Calculated properties

| Formula | System | Functional | Remark | Shift in adsorption energy vs. the clean surface (positive if weaker) [eV] |
|---|---|---|---|---|
| chd adsorbed on Ru(0001) precovered with 1.9 C6H6 per nm² | 1.59 nm² cell, chd: 1,3-cyclohexadiene | optB88-vdW//rev-vdW-DF2 | the same calculation in rev-vdW-DF2 missed its lab check on clean surfaces; the clean surface's cell may differ in width | 0.62 |
| NH3 adsorbed on Mo(110) precovered with 1.1 C6H6 per nm² | 1.75 nm² cell | optB88-vdW//rev-vdW-DF2 | the same calculation in rev-vdW-DF2 missed its lab check on clean surfaces; the clean surface's cell may differ in width | 0.09 |